YLuO3 (space group P3m1, No. 156) by DFT (PBE) → orientationally averaged effective hole mass (harmonic average) 0.893 m₀
Pb3Sn, (0001) film, about 11 Å thick, with In for the outermost Pb by DFT (PBEsol) (remark: doubtful) → E_vac − E_F 4.2 eV
TaSiC2 (space group P3m1, No. 156), Sc on the Ta site (ScTa) (site 1 of 4), 1 in 12 by DFT (PBEsol) (remark: doubtful: the average over energy may be far from the value at the Fermi level itself, and can even change the other way) → DOS within ~0.4 eV of E_F 0.242 states/eV per atom
IrCo (space group R-3m, No. 166) by WC (remark: not the ground state) → DOS within ~0.2 eV of E_F 1.438 states/eV per atom, average electron speed at the Fermi level 3.832 10⁵ m/s, spin polarization near the Fermi level -10.24 %, largest on-site spin moment 1.463 μ_B
Ge3Sn2SiN8 (space group Pm, No. 6) by DFT (PBEsol) → mean atomic volume 13 Å3/atom
ordered W0.8Mo0.2N (space group Amm2, No. 38) by PET-OMAD-S (machine-learned potential) → formation energy -0.3 eV per atom
MnP-type PdSi (space group Pnma), (010) surface, 8.6 Å film by DFT (PBEsol) → DOS within ~0.2 eV of E_F 0.410 states/eV per atom
ordered W0.5Mo0.5Se2 (space group C2/m, No. 12), sheet, 2 layers by DFT (PBEsol) → ionization energy 5.1 eV
C14 TiMn2, Hf on the Ti site (HfTi), 25% Hf by DFT (PBEsol) → a-axis lattice constant 4.713 Å, c-axis lattice parameter 7.795 Å, ⟨d⟩ from the doped site to its 16 NNs 2.818 Å, ΔV_atom/V_atom 2.719 %
A15 Nb3Ge (space group Pm-3n, No. 223), Sb on the Ge site (SbGe), 1 in 8 by DFT (PBEsol) → substitution energy 0.1 eV
Co2B (space group I4/mcm, No. 140), (101) face, 7.9 Å film by DFT (PBEsol) → DOS within ~0.2 eV of E_F 1.208 states/eV per atom, spin polarization near the Fermi level -57.28 %, largest on-site spin moment 1.244 μ_B
WGeSi (space group C2/m, No. 12), (100) face, 12.4 Å film by revPBE → E_vac − E_F 4.3 eV